Simulation summary

Within RPBE on rescaled r2SCAN geometries, H$_{\mathrm{i}}$ in titanium monosilicide [#62] (P_H$_2$ = 1 bar, solid solution only, compounds not considered) (remark: not checked against measurements) is found to have a base-10 logarithm of the solid solubility of hydrogen at 100 °C in atoms per matrix atom of -8.7, a base-10 logarithm of the solid solubility of hydrogen at 400 °C in atoms per matrix atom of -6.5 and a base-10 logarithm of the solid solubility of hydrogen at 800 °C in atoms per matrix atom of -5.4.
Within r²SCAN, H$_{\mathrm{i}}$ in dinickel silicide [#62] (P_H$_2$ = 1 bar, solid solution only, compounds not considered) (remark: not checked against measurements) is found to have a base-10 logarithm of the solid solubility of hydrogen at 100 °C in atoms per matrix atom of -16.5, a base-10 logarithm of the solid solubility of hydrogen at 400 °C in atoms per matrix atom of -10.7 and a base-10 logarithm of the solid solubility of hydrogen at 800 °C in atoms per matrix atom of -8.0.
Within r2SCAN+rVV10 on rescaled r2SCAN geometries, the H–vacancy complex in rhodium [#225] (exposed to H$_2$ gas at 1 bar, equilibrium vacancy population, compound formation suppressed) (remark: not checked against measurements) is found to have a base-10 logarithm of the solid solubility of hydrogen at 100 °C in atoms per matrix atom of -25.6, a base-10 logarithm of the solid solubility of hydrogen at 400 °C in atoms per matrix atom of -15.3 and a base-10 logarithm of the solid solubility of hydrogen at 800 °C in atoms per matrix atom of -10.5.
H$_{\mathrm{i}}$ in tantalum diboride [#191] (P_H$_2$ = 1 bar, solid solution only, compounds not considered) was studied in PBEsol on rescaled r2SCAN geometries (remark: not checked against measurements; the real crystal is probably full of vacancies, unlike this ideal one), where its base-10 logarithm of the solid solubility of hydrogen at 100 °C in atoms per matrix atom equals -36.8, its base-10 logarithm of the solid solubility of hydrogen at 400 °C in atoms per matrix atom equals -22.0 and its base-10 logarithm of the solid solubility of hydrogen at 800 °C in atoms per matrix atom equals -15.1.
Within RPBE on rescaled r2SCAN geometries, the H–vacancy complex in titanium [#194] (exposed to H$_2$ gas at 1 bar, equilibrium vacancy population, compound formation suppressed) (remark: not checked against measurements) is found to have a base-10 logarithm of the solid solubility of hydrogen at 100 °C in atoms per matrix atom of -23.2, a base-10 logarithm of the solid solubility of hydrogen at 400 °C in atoms per matrix atom of -14.1 and a base-10 logarithm of the solid solubility of hydrogen at 800 °C in atoms per matrix atom of -9.8.
Within r2SCAN on rescaled RPBE geometries, the H–vacancy complex in nickel [#225] (ferromagnetic phase exposed to H$_2$ at 1 bar, equilibrated vacancy population, in the absence of compound formation) (remark: not checked against measurements; this functional tends to overestimate metals' moments) is found to have a base-10 logarithm of the solid solubility of hydrogen at 100 °C in atoms per matrix atom of -21.1, a base-10 logarithm of the solid solubility of hydrogen at 400 °C in atoms per matrix atom of -12.8 and a base-10 logarithm of the solid solubility of hydrogen at 800 °C in atoms per matrix atom of -8.8.
Within r²SCAN, interstitial H in TiAlN2 [I41/amd] (under 1 bar of H2, if no compound forms) (remark: not checked against measurements) is found to have a base-10 logarithm of the solid solubility of hydrogen at 100 °C in atoms per matrix atom of -39.2, a base-10 logarithm of the solid solubility of hydrogen at 400 °C in atoms per matrix atom of -23.3 and a base-10 logarithm of the solid solubility of hydrogen at 800 °C in atoms per matrix atom of -15.9.
H$_{\mathrm{i}}$ in platinum dialuminide [#225] (P_H$_2$ = 1 bar, solid solution only, compounds not considered) was studied in PBEsol on rescaled r2SCAN geometries (remark: not checked against measurements), where its base-10 logarithm of the solid solubility of hydrogen at 100 °C in atoms per matrix atom equals -9.0, its base-10 logarithm of the solid solubility of hydrogen at 400 °C in atoms per matrix atom equals -6.2 and its base-10 logarithm of the solid solubility of hydrogen at 800 °C in atoms per matrix atom equals -4.8.
Within PBEsol on rescaled r2SCAN geometries, H$_{\mathrm{i}}$ in zirconium diboride [#191] (P_H$_2$ = 1 bar, solid solution only, compounds not considered) (remark: not checked against measurements) is found to have a base-10 logarithm of the solid solubility of hydrogen at 100 °C in atoms per matrix atom of -20.8, a base-10 logarithm of the solid solubility of hydrogen at 400 °C in atoms per matrix atom of -13.1 and a base-10 logarithm of the solid solubility of hydrogen at 800 °C in atoms per matrix atom of -9.6.